According to DFT (r2SCAN), an O atom (bonded to 2 In, 1 Ga and 1 Zn; 3.84 Å from the defect) at an O vacancy (charge +2; the missing O was bonded to 1 In, 1 Ga and 1 Zn; nearest metals Ga at 2.4 Å, In at 2.5 Å, Zn at 2.6 Å, Ga at 2.8 Å and Zn at 3.3 Å) in amorphous InGaZnO4 of low density (5.24 g/cm³) (remark: such values missed their lab check; a learned potential made the glass) has a quadrupole coupling C_Q of ¹⁷O of 3.16 MHz and a field-gradient asymmetry η of 0.16.

According to DD-PBE0 on HSE06 geometries, S on Si's site in zinc-blende SiGe (F-43m) (an ordered alloy, charge +1, spin 1/2, about Td symmetry, nucleus: Ge with 4 Si at 2.40 Å, 6.69 Å from the atom with the most spin, mean of 12 alike) has a net spin on the atom (in its Voronoi cell) of 0.001 electrons.

At the rev-vdW-DF2 level, the surface reaction MoO<sub>2</sub>Br<sub>2</sub>_ads → MoO<sub>2</sub>Br_ads + Br_ads on Mo(321) with 7.2 × 10¹⁴ cm⁻² of preadsorbed CO (surface cell area 1.11 nm²) (remark: this method missed its lab check on clean surfaces' barriers; the layer rearranges into a higher form than its reference, and a lower one may exist; it may split as it lands; the saddle has no imaginary mode on a rigid slab) shows an activation barrier from the adsorbed reactant of 0.53 eV.

At the hybrid DFT (HSE06) level, the Ag<sub>C</sub> defect in cubic diamond (C) (charge state -1, S = 1, approximately C_3v symmetry) shows a net spin on all the Ag atoms of 0.41 electrons and a net spin on all the C atoms of 1.59 electrons.

According to DFT (r2SCAN), a Ga atom (neighbours O at 1.83, 1.83 and 1.88 Å; H at 1.52 Å; nearest metal Ga at 2.78 Å; 1.52 Å from the defect) at interstitial H (charge -1; as H on metal; nearest metals Ga at 1.5 Å, In at 2.3 Å, Ga at 2.3 Å, Ga at 3.5 Å and Ga at 3.5 Å) in amorphous In-Ga oxide (In:Ga = 1:5) (remark: such values missed their lab check; a learned potential made the glass; usually not the lowest form at this charge; includes a lasting rearrangement of the glass; the sign means little, as η is near 1) has a quadrupole coupling C_Q of ⁷¹Ga of -26.0 MHz and a field-gradient asymmetry η of 0.92.

According to DFT (r2SCAN), Ga diffusion via vacancies in Ti<sub>2</sub>CN (I4<sub>1</sub>/amd) (atomically ordered alloy, impurity substituting for titanium and paired with a vacant titanium site) (remark: not checked against measurements) has a solute-vacancy binding energy (positive if they attract) of 0.09 eV.

At the optB86b-vdW on r2SCAN geometries level, La migration by the vacancy mechanism in HfC (Fm-3m) (on Hf's site, paired with a vacancy of Hf) (remark: not checked against measurements; an upper bound; a lower path may be missing; activation energies built on it missed their lab check) shows a migration barrier (in all three dimensions) of 4.77 eV and a top of the highest hop in which the guest moves (above the lowest guest-vacancy pair) of 4.67 eV.

At the r2SCAN with a full core hole level, an O atom (neighbours Ga at 1.83 Å (which has 4 O), Ga at 1.90 Å (4 O), Zn at 1.98 Å (4 O); 3.75 Å from the defect) at an O vacancy (charge 0; the missing O was bonded to 2 Ga and 2 Zn; nearest metals Ga at 1.2 Å, Ga at 1.6 Å, Zn at 2.4 Å, Zn at 2.4 Å and Zn at 3.4 Å) in amorphous Ga-Zn mixed oxide with a molar Ga-to-Zn ratio of 1:1 (remark: such values missed their lab check; a learned potential made the glass) shows a shift of the onset of the O K-edge absorption (relative to the same atom without the defect) of -0.28 eV and a shift of the centroid of the O K-edge absorption (relative to the same atom without the defect) of 0.56 eV.

According to harmonic transition-state theory on RPBE//rev-vdW-DF2, the reaction Al(CH3)3Cl* → Al(CH3)3* + Cl* on Al-terminated Al3Ta(110) precovered with 8.6 C per nm² (1.4 nm² cell) (remark: the surface itself rearranges; the layer rearranges into a lower form than its reference; the layer has a lower arrangement that the search missed; counts from the reactant's rearranged layer; may include a further rebuilding of the surface) has a log10 of the forward rate constant in s⁻¹ (200 °C) of 10.7, a log10 of the forward rate constant in s⁻¹ (300 °C) of 11.3 and a log10 of the forward rate constant in s⁻¹ (400 °C) of 11.7.

At the ωB97X-D3(BJ) level, gaseous W(CO)5(SMe2)⁺ (doublet, cation of: pentacarbonyl(dimethyl sulfide)tungsten) shows a largest C-W-S angle of 178 degrees.

At the RPBE level, silver diffusing through bulk iridium (remark: the same calculation in r2SCAN missed its lab check) shows a migration barrier of the pair of substitutional Ag and a vacancy on Ir sites of 2.42 eV.

According to PBEsol ΔSCF on r2SCAN geometries, Zr on La's site in hexagonal La2O3 (P-3m1) (charge -1, atom: Zr with 5 O at 2.07 to 2.24 Å, part of the defect) (remark: such values missed their lab check, which had only other elements) has a core-level Zr 3d binding-energy shift (relative to Zr on La's site at charge +1) of -1.54 eV.

According to HSE06 on r2SCAN geometries, an O atom (bonded to 2 In and 1 Ga; 3.24 Å from the defect) at an O vacancy (charge +2; the missing O was bonded to 1 In and 2 Ga; nearest metals Ga at 2.1 Å, Ga at 2.2 Å, In at 2.3 Å, Ga at 3.2 Å and In at 3.5 Å) in amorphous In-Ga mixed oxide with a molar In-to-Ga ratio of 2:1 (remark: such values missed their lab check; a learned potential made the glass) has a quadrupole coupling C_Q of ¹⁷O of 5.29 MHz.

At the r2SCAN+rVV10 level, the removal of one surface atom as Pd(g) on Pd(111) + 5.1 O/nm² (adsorbed on the bare surface) (0.79 nm² surface cell) (remark: not checked against measurements; a rebuilt layer, which a real surface needn't reach; an upper bound; its electronic state is in doubt; r2SCAN+rVV10's magnetism here may be an artefact) shows a removal energy (at the easiest site found, with any ligands taken from the surface) of 5.40 eV.

At the HISS level, V_O near the a-Al<sub>2</sub>O<sub>3</sub>/β-Ga<sub>2</sub>O<sub>3</sub>(-201) interface (site 6.0 Å inside β-Ga<sub>2</sub>O<sub>3</sub>, measured from interface 1, coordinated by 4 Ga) (remark: one site in one model; shallow levels aren't counted) shows a stable charge with the Fermi level at the VBM of β-Ga2O3 of 2 e and a stable charge with the Fermi level at the CBM of β-Ga2O3 of 0.00 e.

According to r2SCAN-D4//ωB97X-D3(BJ), the gas-phase oxidative addition Rh(C2H4)2(acac) + N2H4 → Rh(C2H4)2(acac)(NH2)2 (acac: acetylacetonate) (remark: the same calculation in ωB97M-V missed its lab check on activation energies; spin-contaminated) has an activation enthalpy at 298 K (from separated reactants, singlet path) of 149.3 kJ/mol.